DFT results

- TaPtSi in Pnma: PET-OMat-S (machine-learned potential) volume per atom 15.3 Å3/atom